Crystal & Space group & Case & Method & Remark & Result \\
\hline
RuAg$_6$IrPd & Imm2, no. 44 & - & GGA-PBEsol & - & energy of formation 0.35 eV/atom \\
YSc4AlN6 & C2/m & (100) surface, 14.2 Å film & HISS & doubtful: the cell's symmetry or starting geometry may have kept it from a lower structure & calculated smallest direct gap 1.596 eV \\
CdHgZn$_2$S$_4$ & I-4, no. 82 & neutral cadmium-site vacancy (VCd), 32-site supercell & AK13 & doubtful: the moment doesn't fit the electron count, so bands are partly filled on this k-mesh & net spin moment of the cell 1.543 μB; largest spin moment on one atom 0.204 μB \\
TiVMo$_2$N$_4$ & P-6m2, no. 187 & sulfur incorporated on the nitrogen sublattice (S$_{N}$) (next to 3 Mo and 3 V), 1-in-16 replacement & PET-MAD-S 1.6 (machine-learned potential) & - & substitution energy 1.53 eV \\
Rh$_3$Se$_8$ & R-3, no. 148 & gallium incorporated on the rhodium sublattice (GaRh), 1-in-9 replacement & rev-vdW-DF2 & - & density of states within about 0.4 eV of the Fermi level 0.358 states/eV per atom \\
(101) LaIrSbO surface & P4/nmm, no. 129 & 7.6-Å-thick slab & r²SCAN+D3(BJ)-ATM & - & density of states within about 0.2 eV of the Fermi level 0.203 states/eV per atom \\
(010) BeZnTe$_2$ surface & Pmc2$_1$, no. 26 & 21.4-Å-thick slab & GGA-PBEsol & - & ionization energy 5.04 eV \\
SrPbZnReO$_6$ & I-4, no. 82 & - & r²SCAN & - & calculated band gap 0.00 eV \\